r2SCAN+rVV10 predicts that TaBSe3 (P3m1, no. 156) has a volume of 18.7 Å³ per atom.

PBEsol gives LaTiN2 (Pnma, no. 62) a volume of 13.3 Å³ per atom.

r2SCAN+U gives Lu3Mn5O14 (R-3m) a volume of 10.5 Å³ per atom.

r2SCAN predicts that TmYO2(O2) (Cm, no. 8) has a volume of 12.5 Å³ per atom.

r2SCAN+D4 gives Ta2Nb2C3S2 (R3m, no. 160) a volume of 13.7 Å³ per atom.

r2SCAN+rVV10 predicts that Na2ThAs2 (P-3m1, no. 164) has a volume of 26.1 Å³ per atom.

PBEsol gives CoNiBe2 (Fm-3m, no. 225) a volume of 8.5 Å³ per atom.

HSE06 predicts that Ba3Sn2O6 (R3c, no. 161) has a volume of 18.0 Å³ per atom.

HSE06 gives MgIn2P12N22 (Pm, no. 6) a volume of 10.8 Å³ per atom.

HSE06 gives Mn5GeO12 (Cmmm, no. 65) a volume of 9.1 Å³ per atom.

r2SCAN predicts that Cu3GeTaNb2O11 (C2/c) has a volume of 11.2 Å³ per atom.

r2SCAN+rVV10 predicts that AuGaSe2 (Ibam, no. 72) has a volume of 24.0 Å³ per atom.